Computed values

[r²SCAN] MgLa2Ir3Ga4 [P-4m2]: electronic DOS in a window of about ±0.4 eV centered on the Fermi energy = 0.644 states/eV per atom
[LDA] Ca2Ag4ZnAl3 [P-4m2]: electronic DOS in a window of about ±0.4 eV centered on the Fermi energy = 0.476 states/eV per atom
[r²SCAN] Pt4AgTe8 [I-4m2], chlorine replacing tellurium (ClTe) (4-fold site), 1 out of 16: electronic DOS in a window of about ±0.4 eV centered on the Fermi energy = 0.357 states/eV per atom
[r²SCAN] YAlSi [I41md], neutral Y vacancy, 30-atom cell: electronic DOS in a window of about ±0.4 eV centered on the Fermi energy = 0.268 states/eV per atom